Simulation summary

## MoO2Cl2 on GaN(10-10) with each top-layer Ga capped by one F and each top-layer N by one H, coverage 1.01 per nm², intact
RPBE-D3//r2SCAN+rVV10 results
remark: not checked against measurements; at best metastable, as a reacted form is lower in r2SCAN+rVV10
adsorption energy (negative if bound): -0.80 eV

## Ni(CH2CHCH2)2 adsorbed on Si-terminated NiSi2(111) precovered with 7.8 Cl per nm², 1.15 nm² cell
RPBE//rev-vdW-DF2 results
remark: the same calculation in rev-vdW-DF2 missed its lab check on clean surfaces; it may split as it lands
adsorption energy (negative if bound): 0.08 eV

## PH3 adsorbed on α-cristobalite SiO2(101) with 4.9 NH2 per nm², coverage 0.61 per nm², intact
r2SCAN+rVV10 results
remark: not checked against measurements; the surface is metastable, as it has a lower form
adsorption energy (negative if bound): -0.30 eV

## Si2Cl6* on Si-terminated CoSi2(111) precovered by CO* at 3.6 nm⁻², 1.12 nm² cell
RPBE//rev-vdW-DF2 results
remark: the same calculation in rev-vdW-DF2 missed its lab check on clean surfaces
adsorption energy (negative if bound): 0.38 eV
change in adsorption energy from the clean surface (positive if weaker): 0.01 eV

## CO2 adsorbed on Al/Cu-terminated θ-CuAl2(101)
r2SCAN+rVV10//rev-vdW-DF2 results
remark: the same calculation in rev-vdW-DF2 missed its lab check
adsorption energy (negative if bound): -0.84 eV
formation energy (against H2O(g), CH4(g) and H2(g)): 1.48 eV

## Si2H6 on the clean rutile TiO2(110) surface, coverage 0.87 per nm², intact
ωB97M-V//r2SCAN+rVV10 results
remark: not checked against measurements; depends on the slab's thickness; at best metastable, as a reacted form is lower in r2SCAN+rVV10
adsorption energy (negative if bound): -0.71 eV

## acetone adsorbed on Si(111), with one H on each top Si atom, coverage 0.87 per nm², intact
rev-vdW-DF2//r2SCAN+rVV10 results
remark: not checked against measurements; at best metastable, as a reacted form is lower in r2SCAN+rVV10
adsorption energy (negative if bound): -0.24 eV

## SiH2(NHtBu)2 adsorbed on bare In0.5Ga0.5As(110), coverage 0.51 per nm², intact
RPBE-D3//r2SCAN+rVV10 results
remark: the same calculation in r2SCAN+rVV10 missed its lab check; the alloy is an ordered stand-in
adsorption energy (negative if bound): -0.94 eV

## ScCp3 adsorbed on Al/Sc-terminated Al3Sc(111) precovered with 10.3 Sc per nm², 2.03 nm² cell
optB88-vdW//rev-vdW-DF2 results
remark: the same calculation in rev-vdW-DF2 missed its lab check on clean surfaces; an adsorbed state may be short-lived; it may split as it lands
adsorption energy (negative if bound): -4.04 eV

## NH3 adsorbed on Ru(0001) precovered with 3.1 Me-amd per nm², 1.59 nm² cell, Me-amd: N,N'-dimethylacetamidinate
optB88-vdW//rev-vdW-DF2 results
remark: the same calculation in rev-vdW-DF2 missed its lab check on clean surfaces
adsorption energy (negative if bound): -0.52 eV

## adsorbed CH3F on a bare monoclinic HfO2 (-111) surface, coverage 0.76 per nm², intact
HSE06-D3//r2SCAN+rVV10 results
remark: not checked against measurements
adsorption energy (negative if bound): -0.70 eV

## SiH4 adsorbed on Si-terminated PtSi(011) (axes b < a < c) precovered with 15.8 Si per nm², 1.58 nm² cell
rev-vdW-DF2 results
remark: this method missed its lab check on clean surfaces; the search may have missed a lower arrangement of the layer
adsorption energy (negative if bound): -0.26 eV
change in adsorption energy from the clean surface (positive if weaker): -0.04 eV